Calculated properties

Q: What does HSE give for B on the Zn site in ZnInGaO₄ (indium gallium zinc oxide) (space group R3m, no. 160) (modeled as ordered, charge state q = +1) (remark: its small supercell probably lowers the symmetry)?
A: The B–O distance to the 2 nearest O neighbors is 1.54 angstrom, the longitudinal force constant ΦL(B–O) for the 2 O atoms nearest to B is 3.6 eV/Å², the boron–oxygen separation for the 3rd to 4th closest neighbouring oxygen atoms is 1.56 angstrom, the B–O stretching force constant for the 3rd to 4th nearest O atoms is 2.2 eV/Å², the interatomic distance r(B–O) to the 5th closest O atom is 2.81 angstrom and the bond-stretching force constant k between B and its 5th closest O atom is -0.7 eV/Å².